With SevenNet-l3i5 (machine-learned potential), we obtain for Zr4SnC2Se (P-6m2, hexagonal) (under biaxial strain of -2.25% in the (0001) plane) a volume of 17.0 Å³ per atom.